We ran DFT-PBE on a (110)-oriented SnTiS4 surface (Imma) (7.6 Å film) and found that its calculated electronic band gap is 0.63 eV.
When an arsenic-on-oxygen substitution (site 1 of 2) in ZnMg2O3 (Immm) (6.67% As) is calculated with DFT-PBE, the net magnetic moment of the simulation cell (spin only) is 1 μ_B and the largest local magnetic moment (spin contribution) is 0.261 μ_B.
We ran DFT (LDA) on a neutral bismuth vacancy (next to 3 S and 3 Te) in BiSbSTe2 (P1) (30-atom cell) (remark: doubtful) and found that its net magnetic moment of the simulation cell (spin only) is 0.000 μ_B and its largest local magnetic moment (spin contribution) is 0.000 μ_B.
We ran r²SCAN+rVV10 on a neutral tungsten vacancy (site 1 of 4) in W4S5Se3 (P1) (24-atom cell, from the pure elements) (remark: doubtful: it includes the strain energy of another functional's geometry) and found that its E_f is 5.31 eV.
We ran PBE+D3(BJ) on a tellurium-on-phosphorus substitution in Al2AsP (P-4m2) (1 in 8) (remark: doubtful: it includes the strain energy of another functional's geometry) and found that its substitutional energy is 1.42 eV.
We ran DFT-PBEsol on the (010) surface of Ni5CuAl6 (Cmmm) (6.1 Å film) and found that its workfunction is 4.74 eV.
When a (100)-oriented Co2ThSi2 surface (I4/mmm) (8.0 Å film) is calculated with rVV10, the workfunction is 4.22 eV.
When Na4SiGeO6 (Cm) is calculated with DFT (LDA), the unit-cell parameter a is 6.085 Å, the length of lattice vector b is 10.57 Å and the lattice parameter c is 9.563 Å.